Computed values

| Formula | Symmetry | Theory | Ga 4s partial density of states at the Fermi level per eV per Ga atom | Ga 4p partial density of states at the Fermi level per eV per Ga atom | Bi 6s partial density of states at the Fermi level per eV per Bi atom | Bi 6p partial density of states at the Fermi level per eV per Bi atom |
|---|---|---|---|---|---|---|
| MgGa$_{2}$Bi | P4/mmm, #123 | r2SCAN | 0.095 | 0.27 | 0.038 | 0.33 |